First-principles data

Formula & System & Method & Minimum Mo–Mo bond length [Å] & Mo-Mo bond length (max) [Å] & r(Mo_surf–N_ads) [Å] \\
\hline
bare Mo(110) & surface Mo atom (bonded to 10 Mo, and to N of the adsorbate; 0.1 Å above the adsorbate-free surface's top heavy atom) beside intact adsorbed NH3, coverage 0.89 per nm² & r²SCAN+rVV10 & 2.74 & 3.16 & 2.29 \\